DFT results

| Compound | Theory | Remark | Migration barrier of the Ar interstitial or interstitialcy (along [1-20]) [eV] |
|---|---|---|---|
| Ar grain-boundary diffusion in fcc Rh along the Σ5 (210)[001] symmetric tilt boundary | r2SCAN | this method missed its lab check; may depend on the cell's width | 1.39 |